Computed values

Zn₃Hg₃Mg₂Te₈ (P3m1)
functional: r²SCAN
remark: without LO-TO splitting
highest optical phonon frequency at Γ: 280 cm⁻¹

Ru₂WV₃ (P4/mmm)
functional: PET-OMAD-S (machine-learned potential)
remark: without LO-TO splitting
highest optical phonon frequency at Γ: 304 cm⁻¹

InZnRh₂ (P4/mmm), (110)-plane biaxial strain: -1%
functional: PET-OMat-S (machine-learned potential)
remark: without LO-TO splitting
highest optical phonon frequency at Γ: 207 cm⁻¹

Cd₂MgSe₃ (Cmc2₁), (001)-plane biaxial strain: +2%
functional: GGA-PBEsol
remark: without LO-TO splitting
highest optical phonon frequency at Γ: 264 cm⁻¹